hexagonal TaSi2 (P6/mmm) / PW91 (remark: doubtful: it includes the strain energy of another functional's geometry) / formation energy 0.1 eV per atom; vs measured: TaSi2 (P6222): formation enthalpy -119 kJ/mol (298 K)
hexagonal MoN (P63/mmc) / revTPSS (remark: doubtful: it includes the strain energy of another functional's geometry) / energy relative to the P63mc structure 11.92 meV/atom
GaBNP (P-6m2) / HSE06@PBE / computed smallest direct gap 0.838 eV
trigonal ZrSi7C8 (P3m1) / PBE / hole mass (harmonic mean over directions) 0.892 m_e